Calculated properties

| formula | space group | system | functional | remark | result |
|---|---|---|---|---|---|
| brookite (O2Ti) | - | native O interstitial | r2SCAN with HSE06 band edges | further charges may be stable | trap level E_t − E_v (+3/+2) 0.95 eV |
| orthorhombic ordered In0.5Al0.5N | Pna21 | Mn at the In position, atomic chemical potentials pinned by the products of host decomposition | r2SCAN with HSE06 band edges | - | E_f(q = +4, E_F = E_VBM) -0.20 eV; E_f(q = +3, E_F = E_VBM) -0.88 eV; E_f(q = +2, E_F = E_VBM) -1.15 eV; E_f(q = +1, E_F = E_VBM) -0.08 eV; E_f(q = 0, E_F = E_VBM) 1.38 eV |
| Pd2AgAu | I4/mmm | 197Au Mössbauer spectrum | r2SCAN | - | Au Mössbauer ΔE_Q -0.44 mm/s; V_zz(Au) -4.13 ×10²¹ V/m²; Au quadrupolar asymmetry parameter η_Q 0.00 |
| orthorhombic C7Mn2Y5 | Cmmm | - | r2SCAN with spin–orbit coupling | - | orbital magnetic moment of manganese with spins along the b axis -0.004 μB; orbital contribution to the Mn magnetic moment with spins oriented along the c axis 0.003 μB |
| orthorhombic AuScY2 | Imm2 | - | r2SCAN | - | absolute value of eQV_zz/h at the gold nucleus 204 MHz; position of the highest-frequency peak in the gold NQR spectrum 104 MHz |
| distorted-rutile NbO2 | I41/a | F at the O position, at (0.12, 0.02, 0.75), Wyckoff 16f, defect E_form minimized over allowed chemical potentials | r2SCAN with HSE06 band edges | further charges may be stable; The perfect crystal gains by a distortion that a defect or a carrier set off in another calculation, so it is probably unstable at 0 K, and these numbers are for the undistorted form | E_f(q = +1, E_F = E_VBM) -0.63 eV |
| tetragonal CrGa2Ir4Sc | P4/mmm | - | r2SCAN | - | V_zz(Cr) -0.12 ×10²¹ V/m² |
| CoRhAs | Pnma | - | r2SCAN | - | color coordinate a* 1 |